Calculated properties

With r2SCAN, we obtain for Zn4MnSe5 in R3m a rms displacement along one axis at 0 K (Zn) of 0.049 Å, a rms displacement along one axis at 0 K (Mn) of 0.051 Å and a rms displacement along one axis at 0 K (Se) of 0.043 Å. Calculations on the 197Au Mössbauer spectrum of La3Ag2Au in P4/mmm with r2SCAN yield a quadrupole splitting (Au) of -0.35 mm/s, a field gradient Vzz (Au) of -3.27 ×10²¹ V/m² and a field gradient's asymmetry (Au) of 0.00. Calculations on free holes in GaAl2(PO4)3 in C2 with HSE06 + spin-orbit coupling (remark: The holes are so heavy that they may hop rather than move in bands, which the calculation assumes) yield a highest power factor over relaxation time (300 K) of 10 ×10¹⁰ W/(m K² s), a highest power factor over relaxation time (600 K) of 11 ×10¹⁰ W/(m K² s) and a highest power factor over relaxation time (900 K) of 11 ×10¹⁰ W/(m K² s). Calculations on Y2FePtC in P4/mmm with r²SCAN + spin-orbit coupling yield an orbital moments (spins along c, Fe) of 0.029 μB, an orbital moments (spins along a, Fe) of 0.016 μB and an orbital moments (spins along a, Pt) of 0.027 μB.